A surface Co atom (bonded to H and 7 Si; 0.5 Å below the adsorbate-free surface's top heavy atom; one of 2 alike) beside reacted trisilylamine (split into H7NSi3 (on Co and Si), H (on Co) and H (on Co and Si)) on clean Si-Co-Si trilayer-terminated CoSi$_{2}$(111) (coverage 0.91 per nm²) was studied in r2SCAN+rVV10 (remark: other products may be lower), where its bond distance R(Co–H) equals 1.60 angstrom, its d$_{min}$(Co–Si) equals 2.24 angstrom and its longest Co–Si bond length equals 2.40 angstrom.